{"compound": "decomposition of surface-bound CH3OH to surface-bound CH2OH and H on Mo(321) with 3.0 coadsorbed (CH3)3CN per nm²", "system": "1.67 nm² cell", "method": "r2SCAN+rVV10//rev-vdW-DF2", "remark": "the same calculation in rev-vdW-DF2 missed its lab check on clean surfaces' barriers; the layer has a lower arrangement that the search missed; the layer rearranges into a higher form than its reference, and a lower one may exist; the search may have missed a lower arrangement of the layer", "intrinsic activation energy of the surface step, from the adsorbed reactant [eV]": 0.92, "Ea,rev (from separately adsorbed products) [eV]": 1.83}
{"compound": "reaction Co(iPr-dad)2* → Co(iPr-dad)* + iPr-dad* on Co/Si-terminated CoSi2(110)", "system": "iPr-dad: 1,4-diisopropyl-1,4-diazabutadiene", "method": "optB88-vdW//rev-vdW-DF2", "remark": "the same calculation in rev-vdW-DF2 missed its lab check", "intrinsic activation energy of the surface step, from the adsorbed reactant [eV]": 0.73, "saddle-point energy with respect to the gaseous reactant [eV]": -1.14}
{"compound": "reaction Ir(CH2CHCHCH2)(Cp)* → Ir(CH2CHCCH2)(Cp)* + H* on Ir(111) precovered with 5.6 NH per nm²", "system": "1.61 nm² cell", "method": "rev-vdW-DF2", "remark": "this method missed its lab check on clean surfaces' barriers; the layer rearranges into a lower form than its reference; the layer has a lower arrangement that the search missed; counts from the reactant's rearranged layer; the top may be too high, as its layer is in a higher form than the reactant's; the search may have missed a lower arrangement of the layer", "intrinsic activation energy of the surface step, from the adsorbed reactant [eV]": 1.09}
{"compound": "the reaction Si(CH3)2* → SiCH3* + CH3* on Al/Cu-terminated θ-CuAl2(101)", "method": "RPBE//rev-vdW-DF2", "intrinsic activation energy of the surface step, from the adsorbed reactant [eV]": 1.03}
{"compound": "loss of one I atom from adsorbed SiHI2 to the Si/Ti-terminated Ti5Si3(0001) surface, leaving SiHI* and I*", "method": "rev-vdW-DF2", "remark": "this method missed its lab check; the program warned about an electronic state; further bonds break past the saddle", "intrinsic activation energy of the surface step, from the adsorbed reactant [eV]": 0.78}
{"compound": "reaction Ru(Me-amd)2(CO)2* → Ru(Me-amd)(CO)2* + Me-amd* on Al-terminated RuAl(100) precovered with 4.3 C2H5 per nm²", "system": "1.61 nm² cell, Me-amd: N,N'-dimethylacetamidinate", "method": "r2SCAN+rVV10//rev-vdW-DF2", "remark": "the same calculation in rev-vdW-DF2 missed its lab check on clean surfaces' barriers; the barrier may be too high, as the path starts above the reactants' lowest state; only an estimate, as no saddle converged", "intrinsic activation energy of the surface step, from the adsorbed reactant [eV]": 1.79, "saddle-point energy with respect to the gaseous reactant [eV]": 0.65}
{"compound": "step cyclo[CH(SiH3)CHCHCHCH]* → (C5H5)* + SiH3* on Ni/Si-terminated NiSi(010) (axes b < a < c)", "method": "rev-vdW-DF2", "remark": "this method missed its lab check", "intrinsic activation energy of the surface step, from the adsorbed reactant [eV]": 1.34, "saddle-point energy with respect to the gaseous reactant [eV]": -1.34}
{"compound": "HCOOH(ads) → CHOH(ads) + O(ads) on MeCp-covered Ru(0001) (1.9 MeCp/nm²)", "system": "1.59 nm² cell", "method": "optB88-vdW//rev-vdW-DF2", "remark": "the same calculation in rev-vdW-DF2 missed its lab check on clean surfaces' barriers", "intrinsic activation energy of the surface step, from the adsorbed reactant [eV]": 0.75}
{"compound": "decomposition of surface-bound BH2OC(CH3)(CHC(CH3)(O)) to adsorbed acetylacetonate and adsorbed BH2 on rhodium (100)", "system": "acac: acetylacetonate", "method": "rev-vdW-DF2", "remark": "this method missed its lab check; a lower, chelated state may have been missed; further bonds break past the saddle", "intrinsic activation energy of the surface step, from the adsorbed reactant [eV]": 0.80}
{"compound": "the reaction SiH4* → SiH3* + H* on Si-terminated PtSi(011) (axes b < a < c) precovered with 5.7 F per nm²", "system": "1.58 nm² cell", "method": "RPBE//rev-vdW-DF2", "remark": "the surface itself rearranges; the layer rearranges into a lower form than its reference; it may split as it lands; the layer has a lower arrangement that the search missed; counts from the reactant's rearranged layer; the reactant is unbound in this method, so this means little", "intrinsic activation energy of the surface step, from the adsorbed reactant [eV]": 0.78}
{"compound": "cleavage of hydrogen from surface-bound CH3N(CH2)CH3, with CH3N(CH2)CH2 and H both staying adsorbed, on NiAl(100) terminated by aluminum", "method": "optB88-vdW//rev-vdW-DF2", "remark": "the same calculation in rev-vdW-DF2 missed its lab check", "intrinsic activation energy of the surface step, from the adsorbed reactant [eV]": 1.14}
{"compound": "SiI3OCH3(ads) → CH3O(ads) + SiI3(ads) on ZrSi2(021) (Si termination, axis order c < a < b)", "method": "RPBE//rev-vdW-DF2", "remark": "the path may rise further; only an estimate, as no saddle converged; further bonds break past the saddle; the reactant is unbound in this method, so this means little", "intrinsic activation energy of the surface step, from the adsorbed reactant [eV]": 0.34}
{"compound": "the reaction SiH3N(CH3)2* → N(CH3)2* + SiH3* on Si-terminated NbSi2(10-12) precovered with 16.3 F per nm²", "system": "1.53 nm² cell", "method": "rev-vdW-DF2", "remark": "this method missed its lab check on clean surfaces' barriers; the surface itself rearranges; it may split as it lands; the layer has a lower arrangement that the search missed; a structure isn't fully relaxed; the layer rearranges into a higher form than its reference, and a lower one may exist; may include a further rebuilding of the surface; the barrier may be too low, as DFT didn't follow the whole path", "intrinsic activation energy of the surface step, from the adsorbed reactant [eV]": 2.34}
{"compound": "CHCHCH–H bond-breaking step CH2CHCH* → CHCHCH* + H* on Ni-terminated δ-Ni2Si(100) (b < a < c) with 15.3 Si nm⁻² preadsorbed", "system": "1.05 nm² cell", "method": "RPBE//rev-vdW-DF2", "remark": "the surface itself rearranges", "intrinsic activation energy of the surface step, from the adsorbed reactant [eV]": 1.51}
{"compound": "surface reaction CHCHCH* → C2H2* + CH* on C54 TiSi2(131) (Si/Ti termination, a < b < c setting)", "method": "rev-vdW-DF2", "remark": "this method missed its lab check; a much lower path may exist", "intrinsic activation energy of the surface step, from the adsorbed reactant [eV]": 1.26}
{"compound": "reaction CH4* → CH3* + H* on Al/Co-terminated CoAl(110) precovered with 7.7 CH3 per nm²", "system": "0.91 nm² cell", "method": "optB88-vdW//rev-vdW-DF2", "remark": "the same calculation in rev-vdW-DF2 missed its lab check on clean surfaces' barriers; the barrier may be too high, as the path starts above the reactants' lowest state; the program warned about an electronic state", "intrinsic activation energy of the surface step, from the adsorbed reactant [eV]": 1.47, "saddle-point energy with respect to the gaseous reactant [eV]": 1.27, "ΔETS relative to the clean surface (gas-phase reference for both) [eV]": 0.71}
{"compound": "CH3C(CH2)CH3* → CH3C(CH)CH3* + H* on the Mo/Si-terminated (110) surface of tetragonal MoSi2", "method": "r2SCAN+rVV10//rev-vdW-DF2", "remark": "the same calculation in rev-vdW-DF2 missed its lab check", "intrinsic activation energy of the surface step, from the adsorbed reactant [eV]": 0.67, "saddle-point energy with respect to the gaseous reactant [eV]": -0.63}
{"compound": "cleavage of hydrogen from surface-bound SiHI3, with SiI3 and H both staying adsorbed, on Mo5Si3(110) terminated by silicon", "method": "rev-vdW-DF2", "remark": "this method missed its lab check; it probably has a faster way to split; DFT didn't follow the whole path", "intrinsic activation energy of the surface step, from the adsorbed reactant [eV]": 0.35, "saddle-point energy with respect to the gaseous reactant [eV]": -0.53}
{"compound": "HI* dissociation to H* + I* on Si-terminated tetragonal WSi2(112) at a preadsorbed I density of 6.4 nm⁻²", "system": "1.24 nm² cell", "method": "r2SCAN+rVV10//rev-vdW-DF2", "remark": "the same calculation in rev-vdW-DF2 missed its lab check on clean surfaces' barriers; the surface itself rearranges", "intrinsic activation energy of the surface step, from the adsorbed reactant [eV]": 0.65, "Ea,rev (from separately adsorbed products) [eV]": 1.68, "saddle-point energy with respect to the gaseous reactant [eV]": 0.34, "ΔETS relative to the clean surface (gas-phase reference for both) [eV]": 0.72}
{"compound": "the reaction SiH2I2* → SiHI2* + H* on Co/Si-terminated CoSi(100) precovered with 2.6 acac per nm²", "system": "1.56 nm² cell, acac: acetylacetonate", "method": "rev-vdW-DF2", "remark": "this method missed its lab check on clean surfaces' barriers; it may split as it lands", "intrinsic activation energy of the surface step, from the adsorbed reactant [eV]": 0.18}
{"compound": "the reaction Si2H6* → SiH3SiH2* + H* on Si-terminated TaSi2(10-12) precovered with 7.9 CH3 per nm²", "system": "1.53 nm² cell", "method": "rev-vdW-DF2", "remark": "this method missed its lab check on clean surfaces' barriers; the surface itself rearranges; an adsorbed state may be short-lived; it may split as it lands; the layer has a lower arrangement that the search missed; the layer rearranges into a higher form than its reference, and a lower one may exist; the barrier may be too low, as DFT didn't follow the whole path", "intrinsic activation energy of the surface step, from the adsorbed reactant [eV]": 0.12}
{"compound": "AlCl3* → AlCl2* + Cl* step on Al-terminated D0₂₃-ZrAl3(110)", "method": "r2SCAN+rVV10//rev-vdW-DF2", "remark": "the same calculation in rev-vdW-DF2 missed its lab check", "intrinsic activation energy of the surface step, from the adsorbed reactant [eV]": 0.19, "saddle-point energy with respect to the gaseous reactant [eV]": -2.12}
{"compound": "reaction Hf(N(CH3)2)2(NH3)(Cp)* → Hf(N(CH3)2)2(Cp)* + NH3* on Hf/N-terminated HfN(100)", "method": "r2SCAN+rVV10//rev-vdW-DF2", "remark": "the same calculation in rev-vdW-DF2 missed its lab check", "intrinsic activation energy of the surface step, from the adsorbed reactant [eV]": 0.32}
{"compound": "CH3CC* → CH2CC* + H* on Al/Cu-terminated η2-CuAl(001) (axes b < c < a)", "method": "r2SCAN+rVV10//rev-vdW-DF2", "remark": "the same calculation in rev-vdW-DF2 missed its lab check", "intrinsic activation energy of the surface step, from the adsorbed reactant [eV]": 1.36}